Computed values

formula	space group	system	method	remark	surface energy γ [J/m²]
orthorhombic CaNbBi2O8(010) surface	Cmmm, orthorhombic	10.7 Å film	r2SCAN	-	0.61
K2SCl4Br2	I4/m	(101) surface, 11.3 Å film	PBEsol+D3(BJ)	doubtful: it includes the strain energy of another functional's geometry	0.26